First-principles data

Q: What does TPSS give for zirconium silicate (space group P-4m2) (with the lattice vectors of ZrTiO₄)?
A: The calculated band-gap energy is 1.16 eV.
Experiment gives unstrained ZrSiO4 (body-centred tetragonal, I41/amd) a band gap of 6.5 eV (approximate experimental value).

Q: What does HSE06 give for h-boron nitride (space group P6₃/mmc)?
A: The calculated band-gap energy is 4.79 eV.
Measurements on it find a band gap of 6.1 eV (h-BN).

Task: estimate the HSE03 result for AuCuBr₂ (space group P-4m2) (with the lattice vectors of AgCuBr₂).
Answer: calculated band-gap energy 1.10 eV

Q: What does PBEsol give for MnFeGa4O8 (space group F-43m) (-3.6% uniaxial strain along [110]) (remark: not the ground state)?
A: The calculated band-gap energy is 0.00 eV.

Task: estimate the PBE result for TiNbSi₂ (space group R-3m).
Answer: calculated band-gap energy 0.00 eV

Q: What does HSE06@PBE give for Ge₃Si₃N₈ (space group Imm2)?
A: The calculated band-gap energy is 3.42 eV.

Q: What does r2SCAN give for Zn4SnSiO8 (space group I-4) (on the lattice of Zn4GeSiO8)?
A: The calculated band-gap energy is 2.49 eV.

Q: What does HSE06@PBE give for Li2SrTaNbO7 (space group Cmcm)?
A: The calculated band-gap energy is 3.77 eV.